Relaxed structures from a DFT study of S on C's site next to a vacancy of Si in SiC (P63mc)

They can include metastable forms and reference structures, such as a clean host or a free molecule. Learned potentials proposed many of the starting structures, and made any amorphous part.

A periodic cell (C199SSi199, charge -1, net moment 1 μB), relaxed in HSE06:
399
Lattice="15.3638 0 0 -7.6819 13.3055 0 0 0 20.1123" pbc="T T T"
Si 9.217 0.001 -0.002
Si 7.682 2.662 -0.002
Si 10.753 2.662 -0.001
Si -3.074 5.323 0
Si 6.147 5.322 -0.001
Si 9.218 5.323 0
Si -4.61 7.983 -0.001
Si -1.537 7.984 -0.002
Si 4.611 7.983 -0.001
Si 7.682 7.983 -0.001
Si -6.145 10.643 -0.001
Si -0.001 10.644 -0.002
Si 3.073 10.644 -0.001
Si 6.146 10.643 -0.001
C 6.148 -0.001 1.881
C 9.219 0 1.885
C -1.537 2.661 1.881
C 1.539 2.66 1.877
C 4.613 2.661 1.878
C 7.684 2.662 1.883
C 10.754 2.661 1.885
C -3.073 5.323 1.886
C 0 5.323 1.881
C 3.075 5.323 1.88
C 6.148 5.322 1.885
C 9.219 5.322 1.887
C -4.609 7.983 1.887
C -1.536 7.983 1.885
C 1.537 7.984 1.882
C 4.611 7.984 1.884
C 7.683 7.983 1.886
C -6.145 10.642 1.885
C -3.071 10.642 1.884
C 0.001 10.644 1.884
C 3.073 10.644 1.885
C 6.146 10.642 1.884
C -7.681 13.303 1.88
C -4.607 13.302 1.878
C 4.609 13.304 1.882
Si 0.002 1.772 2.503
Si 3.079 1.771 2.501
Si 6.148 1.773 2.51
Si 9.218 1.774 2.514
Si 12.29 1.772 2.508
Si -1.536 4.435 2.508
Si 1.54 4.435 2.504
Si 4.611 4.434 2.512
Si 7.682 4.435 2.516
Si 10.755 4.435 2.515
Si -3.072 7.096 2.515
Si 0.002 7.098 2.508
Si 3.075 7.097 2.51
Si 6.146 7.095 2.516
Si 9.219 7.096 2.516
Si -4.608 9.757 2.515
Si -1.535 9.757 2.514
Si 1.537 9.757 2.513
Si 4.61 9.756 2.514
Si 7.683 9.757 2.515
Si -6.144 12.417 2.51
Si -3.07 12.417 2.509
Si 0.001 12.418 2.513
Si 3.073 12.418 2.513
Si 6.146 12.417 2.509
C 0.003 1.772 4.39
C 3.085 1.767 4.383
C 6.153 1.771 4.396
C 9.22 1.773 4.405
C 12.289 1.77 4.399
C -1.535 4.434 4.401
C 1.54 4.434 4.391
C 4.611 4.434 4.4
C 7.683 4.435 4.407
C 10.756 4.435 4.408
C -3.071 7.095 4.408
C 0.003 7.1 4.4
C 3.075 7.1 4.397
C 6.147 7.095 4.407
C 9.22 7.096 4.408
C -4.607 9.757 4.407
C -1.534 9.756 4.406
C 1.537 9.758 4.404
C 4.61 9.757 4.405
C 7.683 9.757 4.407
C -6.144 12.417 4.4
C -3.066 12.414 4.397
C 0.002 12.417 4.404
C 3.073 12.417 4.404
C 6.144 12.416 4.398
Si 6.148 0 5.027
Si 9.219 -0.001 5.027
Si 1.555 2.652 4.997
Si 4.616 2.656 5.023
Si 7.682 2.66 5.03
Si 10.754 2.659 5.027
Si 13.826 2.653 5.003
Si -3.071 5.321 5.027
Si 0.007 5.327 5.004
Si 3.075 5.326 5.023
Si 6.143 5.319 5.033
Si 9.217 5.321 5.03
Si -4.609 7.984 5.029
Si -1.534 7.983 5.027
Si 1.542 7.985 5.025
Si 4.61 7.982 5.03
Si 7.682 7.982 5.031
Si -6.144 10.646 5.029
Si -3.07 10.645 5.028
Si 0.002 10.645 5.028
Si 3.074 10.643 5.027
Si 6.146 10.644 5.028
Si -4.601 13.303 5.016
Si 4.609 13.301 5.024
Si 7.68 13.303 5.016
C 9.22 -0.001 6.913
C 4.619 2.65 6.888
C 1.563 2.653 6.868
C 7.685 2.661 6.913
C 10.759 2.659 6.913
C 13.823 2.653 6.898
C -3.069 5.32 6.918
C 0.005 5.328 6.897
C 3.069 5.332 6.892
C 6.143 5.319 6.916
C 9.22 5.322 6.915
C -4.607 7.983 6.915
C -1.532 7.98 6.914
C 1.537 7.986 6.911
C 4.611 7.983 6.913
C 7.683 7.983 6.915
C -6.144 10.647 6.915
C -3.069 10.643 6.912
C 0.002 10.644 6.913
C 3.073 10.645 6.912
C 6.147 10.645 6.912
C -4.597 13.301 6.89
C -1.532 13.303 6.91
C 4.608 13.304 6.911
C 7.676 13.304 6.895
Si 0.025 3.534 7.373
Si 1.547 0.881 7.515
Si 4.609 0.893 7.54
Si 7.681 0.888 7.544
Si 10.753 0.884 7.543
Si 13.829 0.876 7.536
Si 9.217 3.546 7.544
Si 12.292 3.546 7.539
Si -1.532 6.208 7.54
Si 1.552 6.211 7.537
Si 7.677 6.207 7.547
Si 10.754 6.21 7.545
Si -3.07 8.871 7.543
Si 0.005 8.872 7.543
Si 3.077 8.87 7.543
Si 6.145 8.87 7.545
Si 9.218 8.873 7.545
Si -4.605 11.537 7.545
Si -1.535 11.534 7.544
Si 1.537 11.531 7.543
Si 4.61 11.528 7.542
Si 7.683 11.536 7.545
Si 6.137 3.542 7.556
Si 3.105 3.559 7.574
Si 4.603 6.203 7.555
C 1.533 0.673 9.345
C 3.216 3.633 9.349
C 4.616 0.891 9.427
C 7.685 0.886 9.434
C 10.751 0.884 9.436
C 13.805 0.866 9.434
C 6.176 3.539 9.441
C 9.227 3.549 9.435
C 12.282 3.547 9.436
C -1.532 6.209 9.436
C 1.553 6.235 9.431
C 4.619 6.241 9.441
C 7.686 6.211 9.436
C 10.76 6.209 9.436
C -3.069 8.868 9.434
C 0.003 8.875 9.436
C 3.079 8.88 9.434
C 6.151 8.878 9.435
C 9.221 8.872 9.436
C -4.596 11.524 9.435
C -1.533 11.533 9.435
C 1.537 11.532 9.435
C 4.605 11.524 9.434
C 7.673 11.524 9.437
S 0.25 3.389 9.535
Si 4.571 2.689 10.037
Si 3.091 5.277 10.043
Si 3.088 0.015 10.065
Si 6.14 0.009 10.054
Si 9.211 -0.001 10.058
Si 13.702 2.578 10.126
Si 7.685 2.663 10.058
Si 10.738 2.657 10.062
Si -3.073 5.323 10.067
Si 6.139 5.315 10.051
Si 9.217 5.323 10.057
Si 0.028 5.469 10.127
Si -4.609 7.986 10.058
Si -1.535 7.998 10.062
Si 1.551 8.001 10.059
Si 4.617 7.989 10.06
Si 7.683 7.984 10.056
Si -3.068 10.646 10.058
Si 3.071 10.644 10.058
Si 6.145 10.641 10.06
Si -6.141 10.652 10.056
Si -0.001 10.65 10.058
Si 4.591 13.285 10.062
Si 7.676 13.304 10.078
C 3.071 0.005 11.945
C 6.143 0.003 11.941
C 9.216 0 11.945
C 4.603 2.663 11.937
C 7.681 2.66 11.945
C 10.749 2.659 11.947
C -3.075 5.324 11.947
C 3.07 5.323 11.941
C 6.143 5.323 11.942
C 9.217 5.323 11.943
C -4.609 7.985 11.943
C -1.536 7.988 11.947
C 1.537 7.988 11.946
C 4.608 7.988 11.946
C 7.681 7.985 11.943
C -6.147 10.648 11.943
C -3.073 10.648 11.944
C -0.001 10.647 11.944
C 3.071 10.646 11.945
C 6.142 10.646 11.946
C 4.603 13.303 11.948
C 15.355 0.001 11.953
C 13.808 2.654 11.972
C -0.001 5.337 11.97
C 1.518 2.659 12.105
Si 0.037 1.789 12.584
Si 3.029 1.805 12.552
Si 6.127 1.783 12.563
Si 9.208 1.775 12.575
Si 12.277 1.768 12.595
Si -1.538 4.436 12.581
Si 1.548 4.388 12.57
Si 4.598 4.428 12.563
Si 7.674 4.435 12.568
Si 10.75 4.435 12.574
Si -3.074 7.1 12.574
Si 0.002 7.109 12.592
Si 3.074 7.084 12.567
Si 6.142 7.094 12.568
Si 9.216 7.098 12.57
Si -4.611 9.763 12.57
Si -1.539 9.764 12.574
Si 1.536 9.759 12.574
Si 4.608 9.756 12.574
Si 7.681 9.76 12.57
Si -6.145 12.43 12.569
Si -3.082 12.43 12.57
Si -0.007 12.423 12.571
Si 3.067 12.417 12.576
Si 6.147 12.42 12.578
C -0.031 1.759 14.491
C 3.092 1.763 14.476
C 6.147 1.775 14.461
C 9.215 1.774 14.467
C 12.28 1.772 14.478
C -1.536 4.434 14.47
C 4.606 4.436 14.465
C 7.681 4.436 14.463
C 10.753 4.435 14.466
C 1.535 4.463 14.483
C -3.074 7.097 14.465
C -0.003 7.105 14.475
C 3.073 7.101 14.464
C 6.145 7.097 14.463
C 9.217 7.097 14.463
C -4.611 9.759 14.463
C -1.538 9.759 14.465
C 1.535 9.76 14.466
C 4.607 9.758 14.466
C 7.681 9.758 14.463
C -6.148 12.422 14.466
C -3.072 12.417 14.464
C -0.002 12.419 14.464
C 3.069 12.418 14.467
C 6.139 12.415 14.469
Si 1.535 2.661 15.041
Si 3.075 0.008 15.084
Si 6.141 0.004 15.08
Si 9.215 0 15.085
Si 15.357 0.002 15.092
Si 4.605 2.657 15.082
Si 7.676 2.661 15.081
Si 10.748 2.661 15.089
Si 13.825 2.654 15.095
Si -3.072 5.321 15.086
Si 0.007 5.325 15.091
Si 3.068 5.325 15.086
Si 6.139 5.32 15.08
Si 9.215 5.323 15.083
Si -4.611 7.986 15.083
Si -1.538 7.987 15.088
Si 1.539 7.985 15.086
Si 4.607 7.983 15.082
Si 7.679 7.984 15.082
Si -3.075 10.648 15.082
Si -0.002 10.647 15.084
Si 3.071 10.644 15.086
Si 6.143 10.644 15.085
Si -6.147 10.651 15.082
Si 4.606 13.302 15.089
C 6.144 0.001 16.969
C 9.217 0 16.972
C 12.289 -0.001 16.975
C 1.535 2.661 16.958
C 4.612 2.664 16.974
C 7.681 2.662 16.97
C 10.752 2.663 16.975
C 13.821 2.664 16.981
C -0.005 5.325 16.978
C 3.076 5.325 16.976
C 6.146 5.324 16.97
C 9.217 5.323 16.97
C 12.289 5.324 16.973
C -4.61 7.984 16.97
C -1.539 7.985 16.974
C 1.536 7.984 16.973
C 4.609 7.984 16.971
C 7.682 7.984 16.97
C -3.074 10.644 16.97
C -0.001 10.645 16.971
C 3.072 10.645 16.972
C 6.145 10.643 16.972
C 9.217 10.643 16.97
C -4.61 13.302 16.974
C 7.68 13.3 16.979
Si 1.536 0.891 17.591
Si 4.606 0.889 17.595
Si 7.679 0.889 17.597
Si 10.753 0.888 17.599
Si 13.828 0.887 17.599
Si 0.003 3.546 17.593
Si 3.069 3.546 17.59
Si 6.143 3.55 17.597
Si 9.215 3.549 17.599
Si 12.289 3.55 17.602
Si -1.538 6.209 17.601
Si 1.537 6.208 17.598
Si 4.61 6.209 17.599
Si 7.68 6.21 17.597
Si 10.753 6.21 17.598
Si -3.074 8.872 17.598
Si -0.001 8.871 17.598
Si 3.073 8.87 17.599
Si 6.145 8.87 17.598
Si 9.217 8.871 17.597
Si -4.611 11.532 17.598
Si -1.538 11.533 17.596
Si 1.535 11.532 17.598
Si 4.609 11.53 17.599
Si 7.682 11.53 17.6
C 1.536 0.887 19.487
C 4.61 0.887 19.488
C 7.682 0.888 19.49
C 10.754 0.888 19.491
C 13.827 0.886 19.492
C 0 3.548 19.488
C 3.073 3.548 19.486
C 6.148 3.55 19.49
C 9.218 3.549 19.491
C 12.289 3.55 19.494
C -1.539 6.21 19.493
C 1.537 6.21 19.491
C 4.612 6.21 19.491
C 7.683 6.21 19.491
C 10.754 6.21 19.491
C -3.074 8.87 19.491
C -0.001 8.87 19.491
C 3.074 8.87 19.491
C 6.146 8.87 19.49
C 9.218 8.869 19.491
C -4.609 11.528 19.49
C -1.537 11.531 19.489
C 1.536 11.531 19.491
C 4.609 11.53 19.492
C 7.682 11.528 19.492
Si 0.002 -0.001 20.107
Si 3.073 -0.001 20.105
Si 6.145 0 20.108
Si 12.291 0 20.109
Si -1.536 2.662 20.107
Si 1.538 2.661 20.104
Si 4.61 2.662 20.105
Si 0 5.322 20.107
Si 3.074 5.321 20.107
Si 1.537 7.983 20.109
Si -3.073 10.644 20.11

A periodic cell (C199SSi199, charge +1, net moment 1 μB), relaxed in DD-r2SCAN (15.1% exact exchange):
399
Lattice="15.3472 0 0 -7.6736 13.291 0 0 0 20.0951" pbc="T T T"
Si 10.746 2.657 0
Si -1.534 7.976 -0.001
Si 1.534 7.975 -0.001
Si -0.001 10.632 -0.002
C 3.252 0.111 1.799
C 9.205 10.422 1.807
C 6.155 0.001 1.881
C 9.211 0.002 1.882
C -1.534 2.661 1.885
C 1.546 2.688 1.882
C 4.615 2.675 1.881
C 7.678 2.658 1.883
C 10.75 2.655 1.886
C 0 5.322 1.885
C 3.076 5.325 1.882
C 6.142 5.315 1.881
C 9.211 5.313 1.883
C 12.278 5.314 1.882
C -4.597 7.96 1.882
C -1.535 7.976 1.884
C 1.534 7.975 1.884
C 4.601 7.966 1.882
C 7.665 7.958 1.882
C -3.068 10.632 1.883
C 0 10.633 1.884
C 3.065 10.63 1.885
C 6.12 10.609 1.882
C 4.603 13.29 1.885
S -7.429 13.154 1.964
Si 3.079 1.798 2.524
Si 6.143 1.773 2.512
Si 9.209 1.773 2.514
Si 12.275 1.774 2.527
Si 4.61 4.439 2.514
Si 7.676 4.429 2.513
Si 10.743 4.43 2.515
Si -1.54 4.45 2.518
Si 1.546 4.463 2.516
Si -3.065 7.086 2.514
Si -0.001 7.096 2.514
Si 3.067 7.09 2.514
Si 6.134 7.079 2.515
Si 9.21 7.084 2.513
Si -4.586 9.739 2.522
Si -1.534 9.746 2.514
Si 1.528 9.745 2.514
Si 4.583 9.722 2.516
Si 7.656 9.726 2.527
Si -3.056 12.394 2.519
Si 0.004 12.403 2.514
Si 3.05 12.399 2.518
Si 0.016 1.939 2.584
Si 6.004 12.309 2.584
C -0.008 1.795 4.429
C 3.067 1.781 4.405
C 6.137 1.773 4.402
C 9.207 1.773 4.404
C 12.276 1.773 4.412
C -1.538 4.436 4.406
C 1.535 4.436 4.405
C 4.603 4.434 4.403
C 7.672 4.431 4.402
C 10.742 4.431 4.404
C -3.07 7.089 4.403
C -0.002 7.091 4.403
C 3.067 7.09 4.403
C 6.135 7.087 4.404
C 9.206 7.088 4.403
C -4.604 9.744 4.404
C -1.537 9.748 4.403
C 1.531 9.747 4.403
C 4.599 9.744 4.405
C 7.663 9.742 4.407
C -3.069 12.405 4.402
C -0.002 12.405 4.403
C 3.062 12.405 4.406
C 6.115 12.4 4.429
C -6.15 12.406 4.626
Si 3.085 0.012 5.025
Si 6.139 0.002 5.025
Si 9.201 0.002 5.029
Si 12.255 0.006 5.047
Si 15.322 0.013 5.049
Si 1.545 2.671 5.045
Si 4.608 2.664 5.027
Si 7.671 2.66 5.026
Si 10.735 2.662 5.03
Si 13.795 2.675 5.047
Si -0.001 5.323 5.03
Si 3.071 5.321 5.029
Si 6.139 5.316 5.027
Si 9.206 5.317 5.026
Si 12.272 5.322 5.029
Si -1.537 7.977 5.027
Si 1.532 7.976 5.027
Si 4.601 7.97 5.029
Si 7.67 7.967 5.028
Si 10.742 7.972 5.026
Si -3.072 10.634 5.029
Si -0.003 10.633 5.027
Si 3.063 10.631 5.03
Si 6.132 10.617 5.046
Si 9.205 10.61 5.028
C 3.073 0.006 6.917
C 6.137 0.001 6.908
C 9.205 0.001 6.91
C 12.27 0.003 6.92
C 15.331 0.009 6.927
C 1.534 2.662 6.917
C 4.603 2.661 6.909
C 7.672 2.659 6.908
C 10.74 2.66 6.911
C 13.806 2.664 6.92
C -0.002 5.318 6.91
C 3.068 5.318 6.91
C 6.137 5.317 6.909
C 9.206 5.317 6.909
C 12.275 5.318 6.91
C -1.537 7.976 6.909
C 1.533 7.976 6.909
C 4.602 7.975 6.91
C 7.671 7.973 6.91
C 10.741 7.974 6.909
C -3.072 10.634 6.909
C -0.002 10.634 6.909
C 3.066 10.633 6.91
C 6.135 10.631 6.918
C 9.204 10.624 6.92
Si 1.534 0.888 7.543
Si 4.607 0.89 7.543
Si 7.671 0.887 7.539
Si 10.734 0.889 7.545
Si -0.003 3.549 7.545
Si 3.072 3.548 7.543
Si 6.138 3.546 7.539
Si 9.204 3.546 7.539
Si 12.27 3.55 7.545
Si -1.537 6.205 7.54
Si 1.533 6.205 7.54
Si 4.603 6.203 7.54
Si 7.672 6.201 7.539
Si 10.74 6.203 7.539
Si -3.072 8.861 7.538
Si -0.002 8.862 7.538
Si 3.067 8.86 7.54
Si 6.137 8.857 7.543
Si 9.206 8.854 7.545
Si -4.606 11.519 7.538
Si -1.537 11.52 7.538
Si 1.531 11.52 7.539
Si 4.598 11.518 7.545
Si 7.671 11.517 7.543
Si 13.8 0.893 7.554
C 1.533 0.887 9.429
C 4.605 0.888 9.43
C 7.672 0.887 9.427
C 10.74 0.888 9.431
C 13.807 0.889 9.436
C -0.002 3.546 9.43
C 3.069 3.545 9.429
C 6.138 3.545 9.427
C 9.206 3.545 9.428
C 12.274 3.546 9.431
C -1.536 6.203 9.427
C 1.534 6.203 9.427
C 4.603 6.203 9.427
C 7.672 6.202 9.427
C 10.741 6.203 9.428
C -3.071 8.861 9.427
C -0.001 8.861 9.427
C 3.068 8.861 9.428
C 6.138 8.86 9.43
C 9.207 8.858 9.431
C -4.606 11.52 9.427
C -1.536 11.52 9.426
C 1.533 11.52 9.427
C 4.602 11.52 9.43
C 7.671 11.52 9.429
Si 3.069 0 10.047
Si 6.139 0 10.048
Si 9.205 0 10.05
Si 15.345 0.001 10.05
Si 1.534 2.66 10.049
Si 4.605 2.66 10.049
Si 7.672 2.659 10.048
Si -3.071 5.318 10.05
Si -0.001 5.319 10.049
Si 3.069 5.318 10.049
Si 6.138 5.316 10.048
Si 9.207 5.317 10.049
Si -4.605 7.974 10.049
Si -1.536 7.976 10.048
Si 1.533 7.975 10.048
Si 4.602 7.974 10.049
Si 7.672 7.973 10.05
Si -6.139 10.632 10.048
Si -3.07 10.633 10.046
Si -0.002 10.633 10.048
Si 3.067 10.633 10.049
Si 6.137 10.632 10.049
Si 12.273 0.001 10.053
Si -1.538 2.662 10.053
Si 10.74 2.66 10.051
C -0.001 0 11.932
C 3.07 0 11.93
C 6.14 0 11.931
C 9.208 0 11.932
C 12.276 0 11.934
C -1.536 2.66 11.934
C 1.534 2.659 11.931
C 4.605 2.659 11.931
C 7.674 2.658 11.932
C 10.742 2.659 11.933
C -3.07 5.317 11.932
C -0.001 5.318 11.932
C 3.069 5.317 11.931
C 6.139 5.316 11.931
C 9.208 5.316 11.932
C -4.604 7.974 11.931
C -1.535 7.975 11.931
C 1.534 7.975 11.931
C 4.603 7.974 11.931
C 7.673 7.974 11.932
C -6.139 10.632 11.93
C -3.069 10.633 11.929
C 0 10.633 11.931
C 3.068 10.633 11.932
C 6.138 10.633 11.932
Si 0 1.773 12.557
Si 3.07 1.773 12.556
Si 6.14 1.772 12.558
Si 9.208 1.772 12.56
Si 12.277 1.773 12.56
Si -1.535 4.432 12.559
Si 1.535 4.433 12.557
Si 4.604 4.431 12.558
Si 7.674 4.43 12.559
Si 10.743 4.431 12.56
Si -3.069 7.089 12.559
Si 0 7.09 12.559
Si 3.069 7.089 12.559
Si 6.138 7.088 12.558
Si 9.208 7.088 12.559
Si -4.603 9.746 12.556
Si -1.534 9.747 12.558
Si 1.534 9.747 12.559
Si 4.602 9.746 12.557
Si 7.673 9.746 12.556
Si -6.138 12.405 12.555
Si -3.068 12.404 12.556
Si 0 12.404 12.559
Si 3.068 12.404 12.559
Si 6.138 12.405 12.557
C 0.001 1.773 14.448
C 3.071 1.773 14.445
C 6.14 1.772 14.448
C 12.278 1.772 14.45
C -1.534 4.431 14.449
C 1.535 4.433 14.446
C 4.605 4.432 14.447
C 7.674 4.43 14.449
C -3.067 7.087 14.449
C 0.001 7.089 14.449
C 3.069 7.089 14.449
C 6.138 7.088 14.448
C 9.209 7.088 14.449
C -4.601 9.745 14.445
C -1.533 9.746 14.448
C 1.535 9.746 14.45
C 4.602 9.745 14.447
C 7.674 9.745 14.446
C -6.137 12.404 14.445
C -3.066 12.404 14.445
C 0.002 12.404 14.448
C 3.069 12.404 14.449
C 6.139 12.404 14.448
C 9.209 1.772 14.45
C 10.744 4.43 14.45
Si 0.001 -0.001 15.058
Si 3.074 -0.001 15.057
Si 6.142 -0.001 15.064
Si 9.209 0 15.069
Si 12.277 -0.001 15.063
Si -1.534 2.66 15.063
Si 1.537 2.663 15.059
Si 4.606 2.66 15.064
Si 7.675 2.658 15.068
Si 10.743 2.658 15.069
Si -3.069 5.316 15.069
Si 0.001 5.318 15.067
Si 3.071 5.318 15.067
Si 6.14 5.316 15.068
Si 9.209 5.316 15.069
Si -4.602 7.973 15.065
Si -1.534 7.975 15.069
Si 1.535 7.975 15.069
Si 4.604 7.973 15.067
Si 7.673 7.972 15.064
Si -6.136 10.629 15.058
Si -3.067 10.632 15.065
Si 0.001 10.632 15.069
Si 3.069 10.631 15.067
Si 6.137 10.629 15.059
C 3.078 -0.001 16.942
C 1.538 2.665 16.944
C 4.607 2.661 16.948
C -4.6 7.971 16.949
C 7.673 7.971 16.949
C -6.133 10.627 16.942
C 6.135 10.627 16.944
C -1.529 13.289 16.948
C 9.211 -0.001 16.955
C -1.532 2.66 16.951
C 7.676 2.658 16.954
C 10.746 2.657 16.955
C -3.067 5.315 16.955
C 0.002 5.317 16.954
C 3.071 5.318 16.953
C 6.141 5.316 16.953
C 9.21 5.315 16.954
C -1.533 7.974 16.954
C 1.536 7.975 16.955
C 4.604 7.973 16.953
C -3.067 10.632 16.95
C 0.001 10.632 16.954
C 3.07 10.631 16.954
C -7.67 13.289 16.951
C 4.604 13.289 16.951
Si 1.552 0.896 17.544
Si 7.674 11.5 17.545
Si 4.616 0.89 17.566
Si 7.677 0.886 17.58
Si 10.743 0.886 17.58
Si 13.806 0.891 17.556
Si 0.003 3.548 17.575
Si 3.075 3.547 17.576
Si 6.143 3.545 17.579
Si 9.21 3.544 17.582
Si 12.278 3.545 17.58
Si -1.533 6.203 17.581
Si 1.537 6.204 17.581
Si 4.607 6.202 17.579
Si 7.676 6.2 17.579
Si 10.745 6.2 17.58
Si -3.068 8.86 17.58
Si 0.001 8.861 17.582
Si 3.07 8.859 17.581
Si 6.139 8.855 17.577
Si 9.211 8.851 17.568
Si -4.6 11.517 17.568
Si -1.533 11.519 17.579
Si 1.535 11.518 17.581
Si 4.603 11.515 17.575
C 1.553 0.899 19.439
C 7.672 11.498 19.441
C 4.62 0.893 19.451
C 7.679 0.886 19.471
C 10.75 0.883 19.475
C 13.812 0.887 19.464
C 0.003 3.547 19.47
C 3.074 3.546 19.471
C 6.144 3.545 19.47
C 9.214 3.542 19.474
C 12.284 3.54 19.475
C -1.533 6.203 19.473
C 1.537 6.203 19.473
C 4.607 6.201 19.471
C 7.676 6.2 19.471
C 10.746 6.199 19.471
C 9.21 8.847 19.455
C -3.069 8.861 19.472
C 0.001 8.861 19.473
C 3.071 8.859 19.473
C 6.14 8.858 19.471
C -4.603 11.519 19.461
C -1.534 11.519 19.472
C 1.536 11.518 19.473
C 4.605 11.515 19.471
Si -7.655 13.282 19.882
Si 3.086 -0.001 20.061
Si 6.145 0 20.091
Si -1.527 2.666 20.087
Si 1.539 2.672 20.083
Si 4.611 2.66 20.09
Si 7.677 2.657 20.093
Si -3.067 5.317 20.092
Si 0.002 5.323 20.092
Si 3.073 5.32 20.091
Si 6.142 5.315 20.092
Si 9.211 5.314 20.093
Si -4.601 7.97 20.092
Si 4.603 7.97 20.092
Si 7.676 7.969 20.091
Si -6.128 10.623 20.065
Si -3.067 10.632 20.093
Si 3.065 10.629 20.092
Si 6.13 10.623 20.084
Si 1.536 13.29 20.091
Si 4.603 13.282 20.087
